Simulation summary

crystal & symmetry & case & method & calculated band gap [eV] \\
\hline
cubic WV & Fd-3m, cubic & (110)-oriented surface, film thickness 8.7 Å & HISS & 0.00 \\
tetragonal InPtMg & I4mm, tetragonal & (100)-oriented surface, film thickness 12.1 Å & PBEsol & 0.00 \\
monoclinic Tl3AgTe2 & P21/c, monoclinic & (100)-oriented surface, film thickness 9.9 Å & PBEsol & 0.80 \\
orthorhombic BaLaGeSn & Amm2, orthorhombic & - & HSE06 & 0.00 \\